First-principles data

Task: estimate the GGA-PBEsol result for Mn diffusion along the coincidence interface of Rh(111) with β-Si₃N₄(0001) (matched at 25:3 surface cells, rotated by 30°, Si3N4 strained by 2% and 2%) (remark: the same calculation in r2SCAN missed its lab check; an idealized interface).
Answer: activation energy Q for diffusion parallel to [1̄01], incl. any defect formation 3.00 eV, activation energy Q for diffusion parallel to [12̄1], incl. any defect formation 3.00 eV, activation energy difference relative to bulk diffusion, along the easiest direction -0.91 eV and activation energy of the triple product sδD_gb minus that of bulk diffusion (easiest direction) -1.17 eV

Q: What does RPBE give for bulk diffusion of Nb in Mo (remark: the same calculation in r2SCAN missed its lab check)?
A: The activation energy for diffusion (including any defect formation energy) is 3.99 eV.

Task: estimate the r²SCAN result for Si diffusion along the (21-31) twin boundary in hcp Ru (remark: this method missed its lab check).
Answer: activation energy Q for diffusion parallel to [1̄21̄3̄], incl. any defect formation 2.10 eV, activation energy including any defect formation (in the plane, perpendicular to [-12-1-3]) 2.61 eV, activation energy difference relative to bulk diffusion, along the easiest direction -2.22 eV and activation energy of the triple product sδD_gb minus that of bulk diffusion (easiest direction) -3.35 eV

Task: estimate the GGA-PBEsol result for W transport along the Σ9 (221) symmetric [11̄0]-tilt grain boundary in face-centered cubic Rh (remark: the same calculation in r2SCAN missed its lab check).
Answer: activation energy Q for diffusion parallel to [11̄0], incl. any defect formation 2.70 eV, activation energy Q for diffusion parallel to [114̄], incl. any defect formation 2.84 eV, activation energy difference relative to bulk diffusion, along the easiest direction -1.73 eV and activation energy of the triple product sδD_gb minus that of bulk diffusion (easiest direction) -1.91 eV